How well do first-principles methods describe Ce2C3 (I-43d)?

Band gap
- calculated, PBE: 0.00 eV
- calculated, r2SCAN: 0.00 eV
- measured: 0 eV (Pu2C3 type, metallic, no gap)

Formation energy
- calculated, PBE: -0.254 eV/atom
- calculated, r2SCAN: -0.37 eV/atom
- measured: -176.6 kJ/mol, or -0.3661 eV/atom (formation enthalpy, cubic, 298 K)
- measured: -42.2 kcal/mol, or -0.366 eV/atom (formation enthalpy, 298 K)

Density
- calculated, PBE: 7.06 g/cm³
- calculated, r2SCAN: 7.08 g/cm³
- measured: 6.969 g/cm³ (X-ray density)
- measured: 6.9 g/cm³
- measured: 6.948 g/cm³ (X-ray)
- measured: 6.97 g/cm³